Computed values

## calcium nickel silicide CaNi₂Si (space group R-3m, #166)
DFT (r2SCAN) results
reflection dip wavelength λ_dip: 520 nm
R at the reflectance dip: 40 %

## Ti₅Mn₂Ga intermetallic (space group I4/mmm, #139)
DFT (r2SCAN) results
reflection dip wavelength λ_dip: 430 nm
R at the reflectance dip: 52 %